[DFT-LDA] Sr2Au4ZnAgAl4 (C2/m) (remark: doubtful: it includes the strain energy of another functional's geometry): E_form = -0.55 eV per atom
[TM] Cs3La3Te5S (Cm): E_form = -1.59 eV per atom
[r2SCAN+D3(BJ)-ATM] Be2CdZnTe4 (P3m1): E_form = -0.42 eV per atom
[optB88-vdW] SnWS4 (Cm): E_form = -0.47 eV per atom
[DFT (PBEsol)] Zn2Mg2SeTe3 (R3m): E_form = -0.69 eV per atom
[TM] Zr6AgIn (Pm-3): E_form = -0.15 eV per atom
[HSE06 hybrid DFT] HfMoVN3 (Imm2) (remark: doubtful: a missing or small moment may come from starting with too little spin, or none): E_form = -0.94 eV per atom
[PET-OMAD-S (machine-learned potential)] RbZnInBr6 (P312): E_form = -1.16 eV per atom
[HSE06 hybrid DFT] Ba2Ga2O5 (Imma): E_form = -2.30 eV per atom
[r2SCAN+SOC] Ga2PBi (I-42d) (remark: doubtful: it includes the strain energy of another functional's geometry): E_form = -0.19 eV per atom
[r2SCAN meta-GGA] ordered Mg0.8Zn0.2Se (R3m): E_form = -1.33 eV per atom
[PET-OMat-S (machine-learned potential)] Hf2ZrVZn2Ga2 (C222): E_form = -0.24 eV per atom
[PET-OMat-S (machine-learned potential)] TiWN2 (Pmmn): E_form = -0.98 eV per atom
[SG4] Ga4BAs3Sb2 (R3m): E_form = 0.05 eV per atom
[r2SCAN meta-GGA] Ge3Pb5 (P-43m): E_form = 0.24 eV per atom
[RPA@r2SCAN] KPN2 (Fd-3m): E_form = -0.52 eV per atom
[r2SCAN+D3(BJ)-ATM] Ba3Hf2SnO9 (P-3m1) (remark: doubtful: it includes the strain energy of another functional's geometry): E_form = -3.32 eV per atom
[optB88-vdW] Ag2GaBTe4 (I-4) (remark: doubtful: it includes the strain energy of another functional's geometry): E_form = -0.01 eV per atom
[r2SCAN+rVV10] Li2MgHfSe4 (P2/m) (remark: doubtful: it includes the strain energy of another functional's geometry): E_form = -1.50 eV per atom
[r2SCAN meta-GGA] Cd6Te5Se (P31m): E_form = -0.59 eV per atom
[SevenNet-l3i5 (machine-learned potential)] Ca2Sc2Si2O (I4/mmm): E_form = -1.34 eV per atom
[HSE06 hybrid DFT] AgSn (Pmma) (remark: doubtful: it includes the strain energy of another functional's geometry): E_form = 0.13 eV per atom
[AM05] Pb5Sn3 (R3m): E_form = 0.20 eV per atom
[DFT (PBEsol)] LaMnCo2 (R-3m): E_form = 0.05 eV per atom
[DFT (PBEsol)] Ba2CaLaSb2 (P-4m2): E_form = -0.83 eV per atom
[RPA@r2SCAN] Li2H6S3O (Cm): E_form = -0.67 eV per atom
[r2SCAN meta-GGA] LaRu2Al2 (I4/mmm): E_form = -0.51 eV per atom
[r2SCAN meta-GGA] Pb2Si3C4Ge (I-4m2): E_form = 0.66 eV per atom
[r2SCAN meta-GGA] AgAlSe2 (P42/m): E_form = -0.67 eV per atom
[DFT (PBEsol)] ordered In0.75Ga0.25Sb (Pm): E_form = -0.06 eV per atom
[HSE06 hybrid DFT] VMnAl2 (F-43m): E_form = 0.14 eV per atom
[MACE-MPA-0+D3(BJ) (machine-learned potential)] LuH2I (R-3m): E_form = -1.13 eV per atom